First-principles data

[DFT-PBEsol] Ca3N2 (calcium nitride) (R-3c, #167): computed band gap = 0.8 eV; vs expt.: Ca3N2 (α, anti-bixbyite, Ia-3): band gap 1.55 eV
[PET-MAD-S 1.6 (machine-learned potential)] La2AgAuO4 (P-1): volume per atom = 18 Å³ per atom